DFT results

| Crystal | Symmetry | Functional | E_f [eV per atom] |
|---|---|---|---|
| Mg₃W₂Cl₁₂ | #162 | r2SCAN+rVV10 | -1.6 |